{"compound": "hydroxyl-terminated wurtzite ZnO(0001) with bridging OH at a surface density of 5.6 nm⁻²", "system": "N atom (in C6H16NSi; bonded to 2 C and Si) of reacted SiH3(NiPr2) (split into C6H16NSi (on O) and H (on Zn)), adsorption density 0.92 nm⁻²", "method": "r²SCAN+rVV10", "remark": "the slab has an unscreened polarization field; other products may be lower", "minimum N–C bond length [Å]": 1.47, "maximum N–C bond length [Å]": 1.48, "bonded N–Si distance [Å]": 1.73, "height above the topmost non-hydrogen atom of the adsorbate-free surface [Å]": 2.3}
{"compound": "hydroxyl-covered β-Ga2O3(010) slab with 5.8 terminal and 5.8 bridging OH per nm² of surface", "system": "N atom (in C6H18N3Zr; bonded to 2 C and Zr, and to Ga of the surface) of the adsorbed product of the step O-H* + Zr(NMe2)4 → O-Zr(NMe2)3* + HNMe2, adsorption density 0.73 nm⁻²", "method": "r²SCAN+rVV10", "remark": "the product may have lower forms", "minimum N–C bond length [Å]": 1.46, "maximum N–C bond length [Å]": 1.47, "bonded N–Zr distance [Å]": 2.39, "r(N_ads–Ga_surf) [Å]": 2.04, "height above the topmost non-hydrogen atom of the adsorbate-free surface [Å]": 0.3}
{"compound": "fluorinated monoclinic HfO2(001), with 7.6 bridging F per nm²", "system": "N atom (bonded to 2 C and Si) of intact adsorbed SiMe2(NMe2)2, coverage 0.95 per nm²", "method": "r²SCAN+rVV10", "remark": "one of several forms of this termination; the surface is metastable, as it has a lower form", "minimum N–C bond length [Å]": 1.44, "maximum N–C bond length [Å]": 1.45, "bonded N–Si distance [Å]": 1.71, "height above the topmost non-hydrogen atom of the adsorbate-free surface [Å]": 2.5}
{"compound": "amorphous Ta2O5 with 4.7 OH groups/nm²", "system": "N atom (in C8H19N2Ta; bonded to 2 C and Ta) of the adsorbed product of the step O-H* + O-Ta(NtBu)(NEt2)2* → (O)2Ta(NtBu)(NEt2)* + HNEt2 (earlier: Ta(NtBu)(NEt2)3 binds at O-H and loses NEt2 as HNEt2), adsorption density 0.79 nm⁻²", "method": "r²SCAN+rVV10", "remark": "one small patch, and a learned potential made the glass; the surface is metastable, as it has a lower form; the product may have lower forms", "minimum N–C bond length [Å]": 1.46, "maximum N–C bond length [Å]": 1.47, "bonded N–Ta distance [Å]": 1.94, "height above the topmost non-hydrogen atom of the adsorbate-free surface [Å]": 0.0}